Calculated properties

DD-r2SCAN predicts that the carbon–hydrogen complex (C_Si–Hᵢ) in alpha-quartz silica (spin-polarized, total moment 0 μB at charge state +1 and 1 μB at charge state 0, not the lowest-energy structure but a metastable one at charge state +1) (remark: it has rearranged away from the named sites; one charge is never the lowest (negative U)) has a mass-weighted displacement ΔQ between the charge states (+1/0) of 2.93 amu^½ Å and a largest displacement of an atom between the charge states (+1/0) of 0.61 Å.
HISS gives an antimony-on-indium substitution (SbIn) in cubic indium phosphide (F4̄3m, #216) (total magnetic moment 0 μB for q = +2 and 1 μB for q = +1) a mass-weighted displacement ΔQ between the charge states (+2/+1) of 1.92 amu^½ Å and a largest displacement of an atom between the charge states (+2/+1) of 0.12 Å.
DD-r2SCAN gives the selenium–nickel complex (Se_Si–Niᵢ) in c-silicon (total magnetic moment 1 μB for q = +1 and 0 μB for q = 0) a mass-weighted displacement ΔQ between the charge states (+1/0) of 1.36 amu^½ Å and a largest displacement of an atom between the charge states (+1/0) of 0.12 Å.
DD-r2SCAN predicts that W on Hf's site next to interstitial H in monoclinic HfO2 (P21/c) (net spin 1 μB at charge +2 and 2 μB at charge +1, in a metastable form at charge +1) (remark: the pair isn't bound at some charges) has a mass-weighted displacement ΔQ between the charge states (+2/+1) of 1.72 amu^½ Å and a largest displacement of an atom between the charge states (+2/+1) of 0.11 Å.